{"compound": "Li2PbGeTe4", "space_group": "#121", "method": "DFT-PBEsol", "density [g cm⁻³]": 5.85, "signed distance to the hull of all other phases (positive above) [meV atom⁻¹]": 61}
{"compound": "Os3As4S2", "space_group": "#14", "method": "DFT-r2SCAN", "density [g cm⁻³]": 10.16, "signed distance to the hull of all other phases (positive above) [meV atom⁻¹]": 137, "cohesive energy [eV per atom]": 4.89, "DOS(EF) [per eV per atom]": 0.23}
{"compound": "Ti3BN", "space_group": "#11", "method": "DFT-r2SCAN", "density [g cm⁻³]": 4.79, "signed distance to the hull of all other phases (positive above) [meV atom⁻¹]": 16, "cohesive energy [eV per atom]": 6.21, "DOS(EF) [per eV per atom]": 0.58}
{"compound": "Tb3InSe6", "space_group": "#58", "method": "DFT-r2SCAN", "density [g cm⁻³]": 7.22, "signed distance to the hull of all other phases (positive above) [meV atom⁻¹]": 16}